Computed values

We ran DFT-r2SCAN on a KGeTe$_3$(001) slab (P-1) (6.5 Å thin film) and found that its electron affinity is 3.44 eV. When a (100)-oriented slab of Rb$_2$NiH$_4$ (around 9 Å in thickness, indices relative to the ordered structure's axes, outermost H exchanged for F) is calculated with HLE16, the electron affinity is 3.70 eV. We ran DFT (LDA) on a Na$_2$MgSnSe$_4$(100) slab (I-4) (10.3 Å thin film) and found that its electron affinity is 4.32 eV. When a HfO$_2$(100) slab (P4$_2$/nmc) (5.3 Å thin film) is calculated with WC, the electron affinity is 2.08 eV. When HfO2 (phase not stated) is measured, the electron affinity is 2.7 eV. When the (11-20) surface of CdHgSeTe (R3m) (4.5 Å film) is calculated with HSEsol, the electron affinity is 3.70 eV. When a Cs$_5$CuBi$_2$(11-20) slab (R-3m) (16.1 Å thin film) is calculated with DFT-r2SCAN, the electron affinity is 1.72 eV. We ran HISS on a SrAuP(001) slab (P2$_1$3) (6.5 Å thin film) and found that its electron affinity is 3.39 eV. We ran DFT-r2SCAN on a Cu$_2$ZrF$_8$(101) slab (I422) (9.4 Å thin film) and found that its electron affinity is 6.97 eV.